Simulation summary

r²SCAN on HSE06 geometries run on c-BN, B vacancy complexed with a H interstitial defect (V_{B}–H_{i}), charge -1, spin 1/2, about Cs symmetry, nucleus: B with 4 N at 1.49 to 1.60 Å, 3.06 Å from the atom with the most spin, mean of 2 alike finished: C_Q(¹¹B) = -1.10 MHz, site spin magnetisation (Voronoi-cell integration) = -0.002 electrons